Within GGA-PBEsol, W substituting for Al at the Σ5 (310)[001] symmetric tilt grain boundary in RuAl with the CsCl structure (one solute per 0.84 nm² of boundary area) (remark: not checked against measurements) is found to have a min E_seg vs. substitutional solute in bulk RuAl (E_seg < 0: segregation favored) of 0.41 eV.